With ωB97M-V//r²SCAN+rVV10, we obtain for the reaction O-H* + Ru(EtCp)2 → O-Ru(EtCp)* + EtCpH (Ru(EtCp)2 = bis(ethylcyclopentadienyl)ruthenium) at a full inhibitor layer of 3-hexyne (bound by hexyne + H* → C6H11*; 2.5 per nm²), less one molecule per cell, on amorphous HfO₂ surface bearing 6.7 OH groups per nm² (supercell area of 1.19 nm²) (remark: not checked against measurements; one patch of a glass that a learned potential made) a reaction energy (from the separated reactants to the adsorbed products) of 1.39 eV and a reaction energy (from the separated reactants to the separated products) of 2.03 eV.
With r²SCAN+rVV10//rev-vdW-DF2, we obtain for the reaction Co(acac)* → Co* + acac* on Co(0001) (acac: acetylacetonate) (remark: this method puts whole depositions too far uphill) a reaction energy (each species adsorbed separately) of -0.03 eV.
Calculations on the reaction Al(Me-amd)Cl2* → AlCl2* + Me-amd* on Al-terminated θ-CuAl2(001) (Me-amd: N,N'-dimethylacetamidinate) with r²SCAN+rVV10//rev-vdW-DF2 (remark: this method puts whole depositions too far uphill) yield a reaction energy (each species adsorbed separately) of 0.29 eV.
With r²SCAN+rVV10//rev-vdW-DF2, we obtain for the reaction MoF* → Mo* + F* on Mo/Si-terminated tetragonal MoSi2(110) (remark: this method puts whole depositions too far uphill) a reaction energy (each species adsorbed separately) of 0.88 eV.
With optB88-vdW//rev-vdW-DF2, we obtain for the reaction Cu(acac)2* → Cu(CH3C(O)CHC(CH2)O)(acac)* + H* on Cu(111) (acac: acetylacetonate) (remark: this method puts whole depositions too far uphill) a reaction energy (each species adsorbed separately) of 0.27 eV.
With optB88-vdW//r²SCAN+rVV10, we obtain for the reaction HfCpCl3 → Hf(C5H5)Cl2* + Cl* (HfCpCl3 = trichloro(cyclopentadienyl)hafnium) at a full inhibitor layer of bis(dimethylamino)dimethylsilane (bound by SiMe2(NMe2)2 → SiC4H12N* + C2H6N*; 1.3 per nm²), less one molecule per cell, on W (110), bare (supercell area of 1.48 nm²) (remark: not checked against measurements) a reaction energy (from the separated reactants to the adsorbed products) of -2.41 eV.
Calculations on the etch step (*Si)2(*SiCl)Si• + IF5(g) → (*Si)2(*SiCl)SiF + IF4(g) (the dangling bond taking F from IF5) on Si(100)-(2×1), with one Cl on each dimer atom (1.18 nm² cell) with HSE06-D3(BJ)//r²SCAN+rVV10 (remark: not checked against measurements; its electronic state is in doubt) yield a reaction energy (from the separated reactants to the adsorbed products, before desorption) of -2.07 eV and a desorption energy of the gaseous product of 0.35 eV.
With optB88-vdW//r²SCAN+rVV10, we obtain for the reaction O-H* + HfCp2Me2 → O-Hf(C5H5)2Me* + CH4 (HfCp2Me2 = bis(cyclopentadienyl)dimethylhafnium) on amorphous TiO₂ surface bearing 4.1 OH groups per nm² (supercell area of 1.46 nm²) (remark: not checked against measurements; one patch of a glass that a learned potential made) a reaction energy (from the separated reactants to the adsorbed products) of -3.32 eV, a reaction energy (from the separated reactants to the separated products) of -3.00 eV and a desorption energy of the gaseous product of 0.32 eV.
Calculations on the surface reaction RhF₆(ads) + AlH₂(ads) → RhF₅(ads) + AlH₂F(ads) on Al/Rh-terminated RhAl(110) with RPBE//rev-vdW-DF2 (remark: this method puts whole depositions too far uphill) yield a reaction energy (each species adsorbed separately) of -4.48 eV.
Calculations on the reaction Si-O + HF → Si-F + H-O of one molecule with one Si-O bond in borophosphosilicate glass with three B and two P to 14 Si (modelled as Si28B6P4O75) (at one 1.63 Å bond picked for a low transition state, with the attacked Si bonded to 4 O, and the leaving O to 2 Si at an angle of 126° to the bond) with rev-vdW-DF2 on r²SCAN+rVV10 geometries (remark: the same calculation in r2SCAN+rVV10 missed its lab check on reaction energies; the glass is a bond-switching model) yield a reaction energy (from the free gas and the empty glass, negative if favourable) of -0.23 eV.
With r²SCAN+rVV10//rev-vdW-DF2, we obtain for the reaction CH2NH* → CHNH* + H* on Al/Ir-terminated IrAl(110) (remark: not checked against measurements) a reaction energy (each species adsorbed separately) of -0.42 eV.
Calculations on the reaction Si-N + H2O → Si-OH + H-N of one molecule with one Si-N bond in a-SiN:H ([H] = 20 at.%, cell composition Si₄₄N₆₂H₂₆) (at one 1.79 Å bond picked for a low transition state and for a low product, with the attacked Si bonded to 1 H and 3 N, and the leaving N to 1 H and 2 Si at angles of 109° and 136° to the bond) with r²SCAN+rVV10 (remark: this method missed its lab check on reaction energies; the glass is a bond-switching model; includes a lasting rearrangement of the glass) yield a reaction energy (from the free gas and the empty glass, negative if favourable) of -1.56 eV.
Calculations on the reaction Ru(tmm)(CO)3 → Ru(tmm)(CO)2* + CO* (Ru(tmm)(CO)3 = tricarbonyl(trimethylenemethane)ruthenium) at a full inhibitor layer of aniline (bound by aniline → C6H6N* + H*; 2.7 per nm²) on NiSi(010) (bare, space group Pnma, shortest axis b) (supercell area of 1.13 nm²) with r²SCAN+rVV10 (remark: not checked against measurements; the slab has a lower form) yield a reaction energy (from the separated reactants to the adsorbed products) of 0.13 eV.
Calculations on the reaction O-H* + (O)2Al(OiPr)* → (O)3Al* + iPrOH (later ligand exchange; following O-H* + AlMe2(OiPr) → O-AlMe(OiPr)* + CH4 and then O-H* + O-AlMe(OiPr)* → (O)2Al(OiPr)* + CH4; the grafted Al is bonded to two O, one OH and one Si of the surface) on amorphous SiO₂ with 4.1 OH groups per square nanometer (surface supercell of 1.45 nm²) with rev-vdW-DF2//r²SCAN+rVV10 (remark: not checked against measurements; one patch of a glass that a learned potential made) yield a reaction energy (to the separated products) of 2.29 eV, a reaction energy (to the separated products, at the best site found) of 2.28 eV, a reaction energy (to the adsorbed products, before desorption) of 0.17 eV and a desorption energy of the gaseous product of 2.13 eV.
With HSE06-D3(BJ)//r²SCAN+rVV10, we obtain for the reaction BH3(g) + H* → BH2* + H2(g) (exchange with a surface group; the two bonds swap partners) at a surface Si atom on Si₀.₅Ge₀.₅(001) 2×1, H-covered, strained to Si, −2.0% (surface supercell of 2.36 nm²) (remark: not checked against measurements; one random arrangement of the alloy; other bonds change too) a reaction energy (from the separated reactants to the separated products) of -0.11 eV, a reaction energy (from the separated reactants to the adsorbed products, before desorption) of -0.20 eV and a desorption energy of the gaseous product of 0.08 eV.
With HSE06-D3(BJ)//r²SCAN+rVV10, we obtain for the reaction [C2H3O2]* + MoOF4 → F* + [C2H3O2]MoOF3 at a full inhibitor layer of acetic acid (bound by AcOH + NH2* → C2H3O2* + NH3; 4.3 per nm²), less one molecule per cell, on amorphous Si₃N₄ film surface with NH₂ and NH site densities of 4.3 and 4.3 nm⁻², respectively (supercell area of 1.16 nm²) (remark: not checked against measurements; its edge-sharing tetrahedra may be unusually reactive; one patch of a glass that a learned potential made; the slab has a lower form) a reaction energy (from the separated reactants to the adsorbed products) of -1.09 eV and a reaction energy (from the separated reactants to the separated products) of -0.26 eV.
Calculations on the elementary step SiBrCl₃* + * → SiCl₃* + Br* on C54-TiSi₂(111) with Si termination with r²SCAN+rVV10//rev-vdW-DF2 (remark: not checked against measurements) yield a reaction energy (each species adsorbed separately) of -0.79 eV.
With r²SCAN+rVV10//rev-vdW-DF2, we obtain for the reaction CCHCHCCHC* → CCHCHC* + CHC* on Ru(0001) (remark: not checked against measurements) a reaction energy (each species adsorbed separately) of -0.11 eV.
Calculations on the reaction chd* → cyclo[CH2CHCHCHCHCH]* + H* on Ir(211) (chd: 1,3-cyclohexadiene) with optB88-vdW//rev-vdW-DF2 (remark: not checked against measurements) yield a reaction energy (each species adsorbed separately) of -0.42 eV.
Calculations on the reaction [C5H7O2]* + Mo(PhEt)2 → [C5H7O2]Mo(PhEt)* + PhEt (Mo(PhEt)2 = bis(ethylbenzene)molybdenum) at a full inhibitor layer of acetylacetone (enol) (bound by Hacac → C5H7O2* + ½ H2; 3.4 per nm²) on TiN(100) (clean surface) (supercell area of 1.78 nm²) with r²SCAN+rVV10 (remark: not checked against measurements; the separated products may be too high) yield a reaction energy (from the separated reactants to the separated products) of 1.47 eV.
Calculations on the reaction iPr-amd* → CH3CH(CH2)NC(CH3)NCH(CH3)CH3* + H* on Al/Co-terminated CoAl(110) (iPr-amd: N,N'-diisopropylacetamidinate) with r²SCAN+rVV10//rev-vdW-DF2 (remark: not checked against measurements; the slab's lower magnetic state isn't used) yield a reaction energy (each species adsorbed separately) of -0.93 eV.
Calculations on the reaction CHC* → C2* + H* on Si-terminated IrSi(011) (axes b < a < c) with rev-vdW-DF2 (remark: not checked against measurements) yield a reaction energy (each species adsorbed separately) of 0.80 eV.
Calculations on C₂H₅(ad) → C₂H₄(ad) + H(ad) on Co/Si-terminated CoSi(100) precovered with 15.4 × 10¹⁴ Si atoms/cm² (A = 1.17 nm²) with r²SCAN+rVV10//rev-vdW-DF2 (remark: not checked against measurements; the surface itself rearranges; the layer rearranges into a higher form than its reference, and a lower one may exist; the slab's lower magnetic state isn't used) yield a reaction energy (each species adsorbed separately) of -0.23 eV.
With optB88-vdW//r²SCAN+rVV10, we obtain for the reaction NMe3 → C3H8N* + H* (by C-H scission; NMe3 = trimethylamine) on Mo (110), bare (supercell area of 1.12 nm²) (remark: not checked against measurements) a reaction energy (from the separated reactants to the adsorbed products) of -1.83 eV.